Relaxed structures from a DFT study of Al on Si's site at the Si core of the 30° Shockley partial in SiC (F-43m)

They can include metastable forms and reference structures, such as a clean host or a free molecule. Learned potentials proposed many of the starting structures, and made any amorphous part.

The defect in the dipole's cell (AlC288Si287, charge -1), relaxed in r2SCAN:
576
Lattice="16.4965 -15.1155 0.7512 15.6266 15.1155 -0.6638 0 0 12.3218" pbc="T T T"
C 9.608 7.229 -0.271
Si 20.345 5.343 -0.166
C 20.322 7.225 -0.172
Si 11.404 7.856 -0.187
Si 22.094 7.856 -0.229
C 11.421 9.749 -0.166
C 16.853 2.197 -0.054
Si 13.273 2.825 -0.09
Si 18.621 2.828 -0.078
C 13.223 4.71 -0.14
C 18.573 4.713 -0.123
Si 15.005 5.337 -0.12
C 14.987 7.223 -0.131
Si 16.768 7.85 -0.127
C 16.772 9.736 -0.103
Si 13.216 10.375 -0.105
Si 18.549 10.361 -0.123
C 18.57 12.247 -0.072
Si 11.667 0.3 0.042
Si 16.938 0.31 0.031
C 13.263 12.266 -0.035
Si 15.063 12.9 -0.017
C 9.974 -0.362 0.116
Si 9.988 -2.252 0.229
Si 20.63 -2.193 0.188
C 22.52 -5.333 0.32
C 24.33 -2.749 0.336
Si 8.252 -4.816 0.366
Si 24.317 -4.67 0.389
C 8.273 -2.994 0.36
C 6.463 -5.392 0.452
Si 4.706 -2.233 0.547
Si 26.195 -2.179 0.653
C 4.738 -0.336 0.657
Si 3.05 0.319 0.743
C 31.681 -0.32 0.845
Si 29.916 0.314 0.899
C 3.239 2.211 0.913
C 26.514 -0.369 0.951
Al 24.785 0.506 0.956
Si 5.059 2.821 0.974
Si 26.524 2.907 1.143
C 5.099 4.713 1.058
C 26.56 4.784 1.166
Si 6.904 5.32 1.19
Si 8.707 7.875 1.242
C 7.369 -0.501 1.259
C 8.786 2.146 1.318
C 24.782 2.415 1.283
C 10.525 4.702 1.33
Si 22.996 5.389 1.294
C 22.981 7.26 1.299
Si 10.566 2.81 1.385
Si 21.275 2.841 1.405
C 15.904 4.71 1.428
C 21.234 4.729 1.366
Si 12.315 5.334 1.382
Si 17.68 5.338 1.417
C 12.305 7.224 1.366
C 17.658 7.223 1.408
Si 19.434 7.849 1.379
Si 14.093 7.852 1.406
C 14.107 9.741 1.431
C 19.431 9.731 1.399
Si 15.892 10.37 1.447
C 23.116 -0.312 1.548
C 14.181 2.195 1.474
C 19.512 2.204 1.467
Si 15.954 2.824 1.475
C 15.936 12.259 1.507
Si 17.721 12.895 1.495
C 12.524 -0.324 1.62
C 17.834 -0.319 1.587
Si 9.001 0.27 1.571
Si 14.281 0.309 1.584
Si 19.591 0.317 1.561
C 14.4 -12.903 1.69
Si 16.181 -12.274 1.67
C 16.231 -10.382 1.73
Si 18.016 -9.756 1.742
Si 16.218 -4.719 1.739
C 16.169 -2.834 1.689
Si 12.609 -2.21 1.707
Si 17.939 -2.203 1.686
Si 12.694 -9.73 1.778
C 18.03 -7.865 1.765
C 12.695 -7.849 1.797
Si 14.465 -7.229 1.765
Si 19.818 -7.238 1.801
C 14.446 -5.345 1.753
C 19.808 -5.35 1.782
Si 10.887 -4.734 1.816
Si 21.597 -4.71 1.831
C 10.854 -2.851 1.781
C 21.558 -2.83 1.767
Si 7.359 -2.303 1.841
Si 23.344 -2.138 1.795
C 23.415 -7.887 1.921
Si 9.134 -7.248 1.897
C 9.124 -5.377 1.909
C 25.217 -5.333 1.967
Si 5.576 -4.764 2.008
C 5.59 -2.891 2.036
Si 27.023 -4.729 2.121
Si 5.798 0.274 2.114
C 27.063 -2.849 2.209
Si 28.875 -2.207 2.271
C 2.195 -0.326 2.275
Si 0.447 0.315 2.324
C 29.029 -0.315 2.442
Si 27.263 0.326 2.498
C 5.99 2.154 2.505
C 27.385 2.228 2.647
Si 25.656 5.38 2.728
Si 7.817 2.746 2.781
Si 23.897 2.917 2.808
C 7.814 4.664 2.768
C 23.872 4.793 2.822
Si 9.607 5.322 2.842
C 9.609 7.227 2.81
C 22.156 2.225 2.942
C 13.22 4.706 2.94
Si 20.345 5.347 2.914
C 14.988 7.223 2.949
C 20.323 7.231 2.909
Si 11.406 7.852 2.894
Si 22.094 7.87 2.852
C 11.425 9.742 2.916
Si 22.238 0.332 3.026
C 11.483 2.184 2.968
C 16.855 2.197 3.028
Si 13.267 2.819 2.993
Si 18.622 2.83 3.002
C 18.574 4.715 2.958
Si 15.004 5.336 2.961
Si 16.77 7.851 2.953
C 16.778 9.74 2.977
Si 13.218 10.37 2.974
Si 18.559 10.367 2.957
C 13.268 12.259 3.044
C 18.601 12.259 3.007
C 15.188 -0.321 3.131
C 20.479 -0.307 3.117
Si 11.585 0.303 3.134
Si 16.943 0.311 3.113
Si 15.061 12.897 3.063
C 17.062 -12.904 3.199
Si 18.856 -12.275 3.211
C 13.509 -2.84 3.246
C 18.849 -2.833 3.25
Si 15.27 -2.206 3.218
C 9.79 -0.342 3.216
Si 13.527 -12.268 3.252
C 13.569 -10.374 3.303
C 18.906 -10.384 3.283
Si 20.701 -9.763 3.339
Si 15.345 -9.75 3.28
C 15.354 -7.86 3.302
Si 11.8 -7.236 3.349
Si 17.134 -7.235 3.302
C 11.784 -5.357 3.341
C 17.118 -5.347 3.288
Si 13.551 -4.723 3.294
Si 18.9 -4.719 3.304
Si 9.943 -2.219 3.314
Si 20.627 -2.19 3.261
C 10.03 -7.865 3.41
C 20.72 -7.867 3.356
Si 22.515 -7.239 3.432
C 22.517 -5.335 3.401
C 24.317 -2.764 3.417
C 6.454 -5.37 3.534
Si 8.217 -4.735 3.453
Si 24.313 -4.678 3.47
C 8.179 -2.816 3.452
Si 4.768 -2.242 3.623
Si 26.147 -2.175 3.729
C 4.949 -0.349 3.714
Si 3.147 0.304 3.806
C 31.674 -0.324 3.928
C 26.308 -0.286 4.022
Si 29.928 0.318 3.976
C 3.262 2.199 3.987
Si 5.074 2.811 4.048
C 5.105 4.709 4.131
Si 26.523 2.889 4.211
C 26.545 4.765 4.249
C 24.75 2.351 4.337
Si 6.907 5.32 4.267
Si 8.709 7.875 4.323
C 8.752 2.127 4.417
C 10.518 4.692 4.413
C 21.233 4.731 4.448
Si 22.992 5.394 4.368
C 12.304 7.22 4.447
C 22.98 7.263 4.376
Si 10.553 2.796 4.473
Si 21.272 2.844 4.482
C 15.904 4.71 4.508
Si 12.312 5.329 4.464
Si 17.679 5.338 4.498
C 17.657 7.222 4.489
Si 14.093 7.85 4.487
Si 19.432 7.848 4.461
C 14.107 9.739 4.512
C 19.428 9.729 4.483
Si 15.893 10.369 4.527
C 23.082 -0.309 4.578
Si 14.282 0.309 4.646
Si 19.592 0.319 4.64
C 14.182 2.195 4.552
C 19.512 2.205 4.551
Si 15.954 2.825 4.554
C 15.938 12.259 4.584
Si 17.724 12.896 4.569
C 12.53 -0.327 4.668
C 17.836 -0.318 4.673
Si 24.725 0.529 4.663
C 14.404 -12.9 4.771
Si 16.183 -12.27 4.751
C 16.231 -10.379 4.811
Si 18.015 -9.751 4.823
C 18.031 -7.862 4.846
Si 14.463 -7.232 4.847
C 14.444 -5.347 4.836
Si 16.218 -4.72 4.821
C 10.854 -2.857 4.836
C 16.169 -2.834 4.773
C 21.554 -2.824 4.847
Si 12.608 -2.212 4.774
Si 17.94 -2.203 4.768
Si 8.929 0.262 4.823
Si 12.689 -9.739 4.858
C 12.69 -7.856 4.879
Si 19.819 -7.236 4.882
C 19.809 -5.346 4.863
Si 10.887 -4.738 4.883
Si 21.597 -4.71 4.911
Si 23.333 -2.156 4.867
C 23.417 -7.886 4.999
Si 9.134 -7.249 4.956
C 9.124 -5.381 4.955
C 25.22 -5.331 5.047
Si 5.572 -4.768 5.101
C 5.577 -2.9 5.15
Si 7.336 -2.296 5.102
Si 27.027 -4.725 5.192
C 27.067 -2.834 5.268
Si 28.885 -2.215 5.342
C 2.207 -0.323 5.323
Si 0.453 0.315 5.383
Si 5.722 0.292 5.367
C 29.035 -0.322 5.495
Si 27.297 0.322 5.574
C 5.958 2.179 5.603
C 7.342 -0.489 5.682
C 27.381 2.224 5.722
C 7.808 4.673 5.849
Si 25.657 5.391 5.81
Si 7.798 2.761 5.872
Si 23.892 2.949 5.903
C 23.874 4.806 5.897
Si 9.606 5.324 5.924
C 9.609 7.229 5.89
Si 22.091 7.86 5.934
C 11.5 2.186 6.047
C 22.162 2.227 6.024
C 13.224 4.709 6.021
C 18.571 4.714 6.039
Si 15.005 5.337 6.041
Si 20.341 5.346 5.996
C 14.988 7.223 6.03
C 20.321 7.227 5.99
Si 16.768 7.85 6.034
Si 11.405 7.855 5.973
C 11.423 9.75 5.994
Si 18.549 10.361 6.038
Si 22.225 0.333 6.126
C 16.852 2.197 6.108
Si 13.273 2.825 6.072
Si 18.618 2.83 6.084
C 16.773 9.736 6.058
Si 13.219 10.373 6.055
C 18.571 12.247 6.089
C 13.267 12.264 6.125
Si 15.066 12.899 6.143
C 15.172 -0.319 6.212
C 20.484 -0.309 6.204
Si 11.667 0.3 6.203
Si 16.934 0.311 6.195
C 17.067 -12.904 6.274
Si 13.529 -12.267 6.33
Si 18.861 -12.275 6.287
C 13.499 -2.835 6.327
C 18.853 -2.832 6.332
Si 15.264 -2.204 6.299
Si 20.63 -2.192 6.348
C 9.974 -0.362 6.277
C 13.568 -10.376 6.383
C 18.908 -10.383 6.358
Si 20.704 -9.765 6.416
Si 15.345 -9.75 6.361
C 15.355 -7.861 6.382
C 20.723 -7.867 6.435
Si 11.797 -7.231 6.43
Si 17.135 -7.234 6.383
C 11.776 -5.349 6.422
C 17.12 -5.347 6.369
Si 13.546 -4.72 6.375
Si 18.902 -4.718 6.386
Si 9.988 -2.252 6.39
C 10.023 -7.849 6.49
Si 22.518 -7.238 6.512
C 22.522 -5.33 6.48
Si 8.252 -4.815 6.527
Si 24.319 -4.675 6.549
C 8.273 -2.994 6.521
C 24.331 -2.751 6.494
C 6.462 -5.389 6.614
Si 4.707 -2.233 6.708
Si 26.181 -2.184 6.81
C 4.739 -0.336 6.819
Si 3.052 0.319 6.904
C 31.681 -0.321 7.005
Si 24.777 0.527 7.031
C 26.425 -0.318 7.116
Si 29.92 0.316 7.061
C 3.24 2.211 7.074
Si 5.059 2.822 7.135
C 5.099 4.714 7.219
Si 26.538 2.899 7.297
C 26.55 4.771 7.326
C 7.37 -0.501 7.421
C 24.782 2.342 7.418
Si 6.905 5.321 7.351
Si 8.709 7.875 7.403
C 8.786 2.146 7.479
Si 10.566 2.81 7.546
C 10.526 4.702 7.491
C 21.233 4.731 7.528
Si 12.315 5.334 7.543
Si 22.992 5.392 7.456
C 12.305 7.224 7.526
C 22.98 7.261 7.459
Si 19.433 7.849 7.541
C 14.18 2.195 7.636
C 19.511 2.206 7.629
Si 15.953 2.825 7.637
Si 21.271 2.845 7.569
C 15.903 4.71 7.59
Si 17.679 5.339 7.58
C 17.658 7.223 7.57
Si 14.093 7.852 7.567
C 14.108 9.74 7.592
C 19.43 9.731 7.561
Si 15.893 10.369 7.608
C 17.835 -0.318 7.748
C 23.199 -0.272 7.677
Si 9.001 0.27 7.732
Si 14.28 0.31 7.746
Si 19.59 0.321 7.725
C 15.937 12.259 7.668
Si 17.722 12.895 7.656
Si 16.184 -12.273 7.831
Si 17.94 -2.202 7.848
C 12.524 -0.325 7.781
C 14.401 -12.902 7.85
C 16.231 -10.381 7.891
Si 18.017 -9.753 7.903
Si 12.692 -9.735 7.939
C 18.033 -7.862 7.926
Si 14.464 -7.231 7.926
C 14.445 -5.346 7.914
C 19.815 -5.341 7.943
Si 16.219 -4.718 7.9
C 10.854 -2.852 7.942
C 16.17 -2.834 7.85
C 21.574 -2.808 7.927
Si 12.608 -2.21 7.868
C 12.691 -7.854 7.957
Si 19.821 -7.234 7.962
Si 10.886 -4.735 7.977
Si 21.605 -4.701 7.992
Si 7.359 -2.303 8.002
Si 23.366 -2.137 7.959
C 23.416 -7.885 8.081
Si 9.134 -7.248 8.058
C 9.123 -5.378 8.07
C 25.22 -5.331 8.127
Si 5.575 -4.762 8.17
C 5.59 -2.89 8.198
Si 27.026 -4.726 8.278
Si 5.799 0.275 8.275
C 27.065 -2.837 8.358
Si 28.88 -2.208 8.429
C 2.196 -0.325 8.434
Si 0.449 0.316 8.484
C 29.017 -0.315 8.587
Si 27.257 0.334 8.673
C 5.99 2.155 8.666
C 27.382 2.231 8.806
Si 7.817 2.746 8.942
C 7.814 4.665 8.928
Si 25.657 5.378 8.891
Si 23.9 2.906 8.973
C 23.879 4.78 8.968
Si 9.607 5.322 9.003
C 9.609 7.228 8.971
Si 22.093 7.87 9.014
C 11.483 2.184 9.129
C 22.162 2.224 9.099
C 13.22 4.707 9.102
C 18.574 4.716 9.119
Si 15.003 5.336 9.122
Si 20.345 5.347 9.077
C 14.987 7.224 9.111
C 20.323 7.231 9.07
Si 11.405 7.854 9.053
Si 16.769 7.852 9.115
C 11.424 9.745 9.073
C 16.777 9.741 9.138
Si 13.218 10.372 9.134
Si 18.558 10.367 9.119
Si 22.267 0.34 9.193
C 16.856 2.198 9.189
Si 13.267 2.82 9.154
Si 18.622 2.83 9.166
C 13.267 12.261 9.203
C 18.601 12.259 9.168
Si 15.06 12.899 9.222
C 15.189 -0.32 9.292
C 20.501 -0.301 9.266
Si 11.584 0.303 9.295
Si 16.944 0.311 9.275
C 17.063 -12.903 9.359
Si 13.528 -12.267 9.413
Si 18.857 -12.274 9.372
C 18.906 -10.383 9.444
Si 15.345 -9.749 9.441
C 17.12 -5.345 9.449
C 13.509 -2.84 9.407
C 18.856 -2.829 9.41
Si 15.271 -2.205 9.379
Si 20.636 -2.184 9.426
C 9.79 -0.342 9.377
C 13.568 -10.374 9.463
Si 20.702 -9.762 9.5
C 15.355 -7.86 9.462
C 20.721 -7.865 9.516
Si 11.8 -7.237 9.51
Si 17.135 -7.233 9.463
C 11.784 -5.358 9.502
Si 13.551 -4.723 9.455
Si 18.903 -4.715 9.466
Si 9.943 -2.219 9.475
C 10.03 -7.868 9.569
Si 22.516 -7.237 9.593
C 22.52 -5.332 9.561
Si 8.217 -4.735 9.614
Si 24.317 -4.677 9.632
C 8.179 -2.816 9.613
C 24.325 -2.761 9.578
C 6.454 -5.37 9.695
Si 4.767 -2.242 9.785
Si 26.156 -2.169 9.893
C 4.949 -0.348 9.875
Si 3.147 0.304 9.967
C 31.671 -0.322 10.082
Si 29.924 0.319 10.134
C 3.262 2.199 10.148
C 26.326 -0.291 10.171
Si 5.073 2.811 10.208
C 5.105 4.709 10.292
Si 26.522 2.892 10.379
C 26.546 4.768 10.411
Si 6.906 5.32 10.428
C 24.756 2.358 10.487
Si 22.997 5.386 10.528
C 22.982 7.258 10.531
Si 8.708 7.876 10.484
C 8.751 2.127 10.578
Si 10.552 2.797 10.634
C 10.518 4.693 10.574
C 21.236 4.727 10.607
Si 12.311 5.33 10.625
C 12.303 7.221 10.608
C 17.657 7.222 10.65
Si 19.432 7.848 10.622
Si 14.092 7.851 10.648
C 19.428 9.729 10.644
C 23.092 -0.316 10.731
C 14.182 2.195 10.713
C 19.517 2.205 10.71
Si 15.954 2.825 10.716
Si 21.28 2.84 10.65
C 15.904 4.71 10.669
Si 17.679 5.338 10.659
C 14.106 9.741 10.673
Si 15.892 10.37 10.688
C 15.935 12.26 10.745
Si 17.722 12.896 10.73
C 12.531 -0.327 10.829
C 17.842 -0.317 10.829
Si 14.283 0.309 10.807
Si 19.604 0.319 10.799
Si 24.747 0.531 10.834
C 14.402 -12.899 10.931
Si 16.181 -12.27 10.912
C 16.171 -2.833 10.933
Si 12.609 -2.212 10.935
Si 17.943 -2.202 10.929
C 16.231 -10.379 10.971
Si 18.015 -9.751 10.984
Si 12.689 -9.738 11.022
C 12.69 -7.854 11.04
C 18.031 -7.861 11.007
Si 14.464 -7.231 11.008
Si 19.819 -7.235 11.043
C 14.445 -5.346 10.997
C 19.81 -5.346 11.024
Si 10.887 -4.738 11.044
Si 16.219 -4.719 10.982
C 10.855 -2.857 10.997
C 21.556 -2.823 11.008
Si 23.338 -2.153 11.032
Si 8.929 0.262 10.984
Si 9.135 -7.251 11.118
C 9.125 -5.382 11.115
Si 21.598 -4.708 11.074
C 23.416 -7.886 11.16
C 25.22 -5.331 11.208
Si 5.573 -4.768 11.262
C 5.577 -2.9 11.311
Si 7.336 -2.296 11.263
Si 27.026 -4.724 11.353
C 27.069 -2.841 11.426
Si 28.882 -2.208 11.504
C 2.204 -0.323 11.483
Si 0.449 0.315 11.543
Si 5.722 0.291 11.528
C 29.042 -0.317 11.646
Si 27.285 0.315 11.744
C 7.341 -0.489 11.843
C 5.957 2.179 11.764
C 27.377 2.224 11.887
Si 7.798 2.761 12.033
C 7.808 4.673 12.01
Si 25.657 5.391 11.975
Si 23.909 2.933 12.08
C 23.874 4.804 12.053
Si 9.605 5.324 12.085
C 11.5 2.186 12.207
C 22.169 2.22 12.187
Si 22.246 0.32 12.304
C 17.064 -12.904 12.435
Si 18.859 -12.276 12.448
C 15.174 -0.319 12.372
C 20.486 -0.31 12.36
Si 13.522 -12.27 12.493
C 13.569 -10.376 12.544
C 18.907 -10.384 12.519
Si 15.345 -9.751 12.522
C 15.355 -7.861 12.543
Si 17.135 -7.235 12.544
C 17.119 -5.347 12.53
Si 13.546 -4.719 12.536
Si 18.901 -4.719 12.547
C 13.5 -2.835 12.488
C 18.852 -2.833 12.492
Si 15.265 -2.204 12.459
Si 20.703 -9.766 12.576
C 20.722 -7.869 12.596
Si 11.797 -7.23 12.592
C 11.776 -5.348 12.583
C 10.023 -7.847 12.651
Si 22.517 -7.238 12.673
